First-principles data

rhombohedral Na2HfB2O6 (R-3) by DFT (r2SCAN) => electron density of states mass 0.73 m_e, effective density of conduction states at 300 K 1.5e+19 per cm³, distance to the next conduction band 0.42 eV, hole mass 3.4 m_e, hole density of states mass 9.0 m_e, effective density of valence states at 300 K 6.7e+20 per cm³
cubic BiRb3Se3 (P213) by r2SCAN+rVV10 => electron density of states mass 8.7 m_e, effective density of conduction states at 300 K 6.4e+20 per cm³, distance to the next conduction band 0.00 eV, hole mass 9.8 m_e, hole density of states mass 13 m_e, effective density of valence states at 300 K 1.1e+21 per cm³
rhombohedral LaRbSe2 (R-3m) by r2SCAN+rVV10 => electron density of states mass 1.5 m_e, effective density of conduction states at 300 K 4.8e+19 per cm³, distance to the next conduction band 1.01 eV, hole mass 1.2 m_e, hole density of states mass 2.1 m_e, effective density of valence states at 300 K 7.8e+19 per cm³
monoclinic PuAg2Cs2Te4 (C2/m) by r2SCAN+rVV10 => electron density of states mass 5.4 m_e, effective density of conduction states at 300 K 3.2e+20 per cm³, distance to the next conduction band of its spin 0.00 eV, hole mass 1.3 m_e, hole density of states mass 2.8 m_e, effective density of valence states at 300 K 1.2e+20 per cm³
triclinic C10H10MnN8O6 (P-1) by r2SCAN+rVV10 => electron density of states mass 2.3 m_e, effective density of conduction states at 300 K 8.7e+19 per cm³, distance to the next conduction band of its spin 0.07 eV, distance to the conduction bottom of the other spin 0.02 eV, hole mass 45 m_e, hole density of states mass 11 m_e
trigonal U2H2BrCl3 (P3m1) by r2SCAN+rVV10 => electron density of states mass 10 m_e, effective density of conduction states at 300 K 8.4e+20 per cm³, distance to the next conduction band of its spin 0.00 eV, hole mass 18 m_e, hole density of states mass 13 m_e, effective density of valence states at 300 K 1.1e+21 per cm³
monoclinic MnNa4N3 (C2/c) by DFT (r2SCAN) => electron density of states mass 20 m_e, effective density of conduction states at 300 K 2.2e+21 per cm³, distance to the next conduction band 0.00 eV, hole mass 4.0 m_e, hole density of states mass 11 m_e, effective density of valence states at 300 K 9e+20 per cm³
GdPS (Pnma) by DFT (r2SCAN) => electron density of states mass 1.2 m_e, effective density of conduction states at 300 K 3.4e+19 per cm³, distance to the next conduction band of its spin 0.00 eV, hole mass 2.0 m_e, hole density of states mass 2.9 m_e, effective density of valence states at 300 K 1.2e+20 per cm³
monoclinic BaV2O10As2 (Cc) by r2SCAN+U => electron density of states mass 6.3 m_e, effective density of conduction states at 300 K 4e+20 per cm³, distance to the next conduction band of its spin 0.00 eV, hole density of states mass 20 m_e, effective density of valence states at 300 K 2.3e+21 per cm³, distance to the next valence band of its spin 0.05 eV
monoclinic InAc2K3S6 (C2/m) by r2SCAN+rVV10 => electron density of states mass 0.74 m_e, effective density of conduction states at 300 K 1.6e+19 per cm³, distance to the next conduction band 1.13 eV, hole mass 4.3 m_e, hole density of states mass 6.5 m_e, effective density of valence states at 300 K 4.2e+20 per cm³
FrLa2CuS4 (Cmcm) by r2SCAN+rVV10 => electron density of states mass 0.88 m_e, effective density of conduction states at 300 K 2.1e+19 per cm³, distance to the next conduction band 0.00 eV, hole mass 2.9 m_e, hole density of states mass 4.4 m_e, effective density of valence states at 300 K 2.3e+20 per cm³
monoclinic C15H11N3O3 (Cc) by r2SCAN+rVV10 => electron density of states mass 12 m_e, effective density of conduction states at 300 K 9.8e+20 per cm³, distance to the next conduction band 0.00 eV, hole mass 9.9 m_e, hole density of states mass 8.6 m_e, effective density of valence states at 300 K 6.3e+20 per cm³
rhombohedral RhAgS2 (R3m) by DFT (r2SCAN) => electron density of states mass 1.0 m_e, effective density of conduction states at 300 K 2.6e+19 per cm³, distance to the next conduction band 1.44 eV, hole mass 1.5 m_e, hole density of states mass 7.4 m_e, effective density of valence states at 300 K 5.1e+20 per cm³
orthorhombic SrNa4Cl6 (Cmcm) by DFT (r2SCAN) => electron density of states mass 0.52 m_e, effective density of conduction states at 300 K 9.5e+18 per cm³, distance to the next conduction band 0.00 eV, hole mass 3.2 m_e, hole density of states mass 2.9 m_e, effective density of valence states at 300 K 1.2e+20 per cm³
Rb2MgHf2O6 (R-3) by DFT (r2SCAN) => electron density of states mass 0.56 m_e, effective density of conduction states at 300 K 1e+19 per cm³, distance to the next conduction band 1.25 eV, hole mass 3.5 m_e, hole density of states mass 15 m_e, effective density of valence states at 300 K 1.4e+21 per cm³
triclinic C22H28I2N4Ni (P-1) by r2SCAN+rVV10 => electron density of states mass 14 m_e, effective density of conduction states at 300 K 1.4e+21 per cm³, distance to the next conduction band 0.71 eV, hole density of states mass 17 m_e, effective density of valence states at 300 K 1.8e+21 per cm³, distance to the next valence band 0.05 eV
CsK2PuCl6 (R3) by r2SCAN+rVV10 => electron density of states mass 22 m_e, effective density of conduction states at 300 K 2.6e+21 per cm³, distance to the next conduction band of its spin 0.02 eV, distance to the conduction bottom of the other spin 1.65 eV, hole density of states mass 22 m_e, effective density of valence states at 300 K 2.6e+21 per cm³
CsAsCl4 (P21) by r2SCAN+rVV10 => electron density of states mass 6.9 m_e, effective density of conduction states at 300 K 4.5e+20 per cm³, distance to the next conduction band 0.00 eV, hole mass 3.6 m_e, hole density of states mass 8.9 m_e, effective density of valence states at 300 K 6.6e+20 per cm³
hexagonal LuSrSi4N7 (P63mc) by DFT (r2SCAN) => electron density of states mass 0.59 m_e, effective density of conduction states at 300 K 1.1e+19 per cm³, distance to the next conduction band 0.04 eV, hole mass 1.9 m_e, hole density of states mass 5.1 m_e, effective density of valence states at 300 K 2.9e+20 per cm³
triclinic C34H24N6O10Zn2 (P-1) by r2SCAN+rVV10 => electron density of states mass 7.1 m_e, effective density of conduction states at 300 K 4.8e+20 per cm³, distance to the next conduction band 0.28 eV, hole density of states mass 13 m_e, effective density of valence states at 300 K 1.2e+21 per cm³, distance to the next valence band 0.07 eV
orthorhombic OsOF5 (Pnma) by r2SCAN+rVV10 => electron density of states mass 7.6 m_e, effective density of conduction states at 300 K 5.3e+20 per cm³, distance to the next conduction band of its spin 0.00 eV, distance to the conduction bottom of the other spin 0.02 eV, hole mass 38 m_e, hole density of states mass 22 m_e
MgWO4 (P2/c) by DFT (r2SCAN) => electron density of states mass 3.5 m_e, effective density of conduction states at 300 K 1.6e+20 per cm³, distance to the next conduction band 0.58 eV, hole mass 2.7 m_e, hole density of states mass 2.5 m_e, effective density of valence states at 300 K 1e+20 per cm³
monoclinic C4H6N4 (C2/c) by r2SCAN+rVV10 => electron density of states mass 5.8 m_e, effective density of conduction states at 300 K 3.5e+20 per cm³, distance to the next conduction band 0.00 eV, hole mass 4.2 m_e, hole density of states mass 5.1 m_e, effective density of valence states at 300 K 2.9e+20 per cm³
Ca3Gd4O9 (R3) by DFT (r2SCAN) => electron density of states mass 1.2 m_e, effective density of conduction states at 300 K 3.1e+19 per cm³, distance to the next conduction band of its spin 0.45 eV, hole mass 7.8 m_e, hole density of states mass 9.6 m_e, effective density of valence states at 300 K 7.5e+20 per cm³